With RPBE, we obtain for P segregated at the Σ9 (114)[1-10] symmetric tilt grain boundary in fcc Cu (A = 1.08 nm² per solute) (remark: the same calculation in r2SCAN missed its lab check) an energy change on moving the solute from a substitutional site in bulk Cu to the most stable segregation site of -0.32 eV.